First-principles data

Crystal  Space group  Theory  Remark  Magnetic moment [μB per atom]
Tm<sub>9</sub>Fe<sub>10</sub>Ge<sub>10</sub>  Immm  r²SCAN  4f moments left out  0.00
TiVO<sub>3</sub>  R3c  r²SCAN+U+rVV10  -  0.00
TlMo6Se8  R-3  r²SCAN  -  0.00
SrAu2O4  I41/a  r²SCAN+rVV10  -  0.00
AlV<sub>4</sub>Te<sub>8</sub>  F-43m  r²SCAN+rVV10  -  0.54
AlTi<sub>2</sub>O<sub>5</sub>  Cmcm  r²SCAN  -  0.12
orthorhombic CaZrO3  Pnma  HSE  -  0.00
Rh<sub>2</sub>O<sub>3</sub>  Pbcn  r²SCAN  -  0.00
KTlCO<sub>3</sub>  C2/c  r²SCAN+rVV10  -  0.00
MnRh<sub>7</sub>Se<sub>36</sub>Cl<sub>24</sub>  P1  r²SCAN+rVV10  the magnetic order is undecided  0.06
CrTa<sub>3</sub>Se<sub>6</sub>  P6<sub>3</sub>22  r²SCAN  -  0.31
Ba<sub>7</sub>BiW<sub>8</sub>O<sub>32</sub>  P1  B3LYP  the magnetic order is undecided  0.02
Ag<sub>6</sub>Au<sub>7</sub>  R-3m  r²SCAN+rVV10  -  0.00
La<sub>2</sub>MgAl<sub>7</sub>  P-4m2  r²SCAN  -  0.00
Ge<sub>2</sub>Se<sub>3</sub>  P2<sub>1</sub>/c  r²SCAN+rVV10  -  0.00
Dy<sub>3</sub>TeSe<sub>2</sub>  Immm  r²SCAN+rVV10  4f moments left out  0.00
Na2MgSiO4  Pc  HSE  -  0.00
Ca<sub>3</sub>PdCu  P2<sub>1</sub>/m  r²SCAN  -  0.00
FeIr<sub>5</sub>  C2/m  revTPSS  -  0.00
Bi<sub>4</sub>CrSi<sub>5</sub>O<sub>18</sub>  Pm  HSE  the magnetic order is undecided  0.07
Sm2Cd3Sn3  Pmmm  r²SCAN+rVV10  4f moments left out  0.00
CsPbIBr2  P4/mbm  r²SCAN+rVV10  -  0.00
Tl2Cu2GeSe4  Fmm2  r²SCAN+rVV10  -  0.00
NaYMo<sub>2</sub>O<sub>8</sub>  I-4  r²SCAN  -  0.00